DFT results

When C6H18Cl4N2Pd (P-1) is calculated with r2SCAN+rVV10 shifted to the HSE06 gap, the 589 nm index of refraction with vibration direction nearly normal to (001) is 1.79, the refractive index for 589 nm light polarised at an angle of 27° to the a-axis is 1.98 and the index of refraction at 27° to the b-axis for a wavelength of 589 nm is 2.09. When Y6MnGe2S14 (P3) is calculated with r2SCAN shifted to the HSE06 gap, the refractive index at 589 nm (E ⊥ c) is 2.66 and the refractive index at 589 nm for light polarized along c is 2.70. When C20H16N6O8S2 (P-1) is calculated with r2SCAN+rVV10 shifted to the HSE06 gap, the index of refraction at 45° to the b-axis for a wavelength of 589 nm is 1.60, the refractive index for 589 nm light polarised at an angle of 18° to the a-axis is 2.08 and the principal index of refraction at λ = 589 nm with vibration direction 12° from c is 2.35. We ran r2SCAN shifted to the HSE06 gap on Na3Ag3CuCl8 (C2/m) and found that its RI (589 nm, ⊥ bc plane) is 1.84, its refractive index along the b axis at 589 nm is 1.91 and its refractive index at 589 nm for light polarized along c is 2.09. We ran r2SCAN+U shifted to the HSE06 gap on In3UI2Cl6 (C2/m) and found that its principal index of refraction at λ = 589 nm with vibration direction 42° from c is 2.03, its refractive index along the b axis at 589 nm is 2.51 and its refractive index for 589 nm light polarised at an angle of 35° to the a-axis is 3.13. When K3MgPu2O9 (P-3m1) is calculated with r2SCAN shifted to the HSE06 gap, the refractive index at 589 nm (E ⊥ c) is 2.35 and the refractive index at 589 nm for light polarized along c is 2.40. When AgOs(PO4)2 (C2/m) is calculated with r2SCAN shifted to the HSE06 gap, the refractive index along c* at a wavelength of 589 nm is 1.23, the refractive index for 589 nm light polarised at an angle of 25° to the a-axis is 2.27 and the index of refraction at 25° to the b-axis for a wavelength of 589 nm is 2.68. When C20H18OS (P21) is calculated with r2SCAN+rVV10 shifted to the HSE06 gap, the refractive index along the b axis at 589 nm is 1.80, the refractive index for 589 nm light polarised at an angle of 52° to the a-axis is 1.89 and the principal index of refraction at λ = 589 nm with vibration direction 26° from c is 2.04.